optB88-vdW//rev-vdW-DF2 run on Ru(CH2C(CH)CH2)(C6H6) adsorbed on Ru(0001) precovered with 12.6 O per nm², 1.59 nm² surface supercell (remark: the same calculation in rev-vdW-DF2 missed its lab check on clean surfaces) finished: formation energy w.r.t. Ru(s) + CH4(g) + H2(g) = 11.42 eV, shift in adsorption energy vs. the clean surface (positive if weaker) = 2.84 eV
PBEsol + Boltzmann transport with a constant mean free path run on monoclinic ZrTe3 (space group P21/m), relaxed using the r2SCAN functional, b the shortest axis and c the longest (remark: the same calculation in r2SCAN missed its lab check; without dispersion, so weakly bound layers or chains may lie too far apart; so anisotropic that a polycrystal's value can lie far from the mean; numerically unsure, as it hardly conducts in one direction) finished: Hall carrier concentration nH at 295 K (from the magnitude of the mean RH) = 0.491 ×10²² cm⁻³